{"compound": "Hf(OMe)4 adsorbed on Ru(0001), with a quarter layer of O in hcp hollows (2×2)", "system": "molecularly adsorbed at 0.99 per nm²", "method": "rev-vdW-DF2", "shortest adsorbate–surface Hf–Ru distance [Å]": 2.80}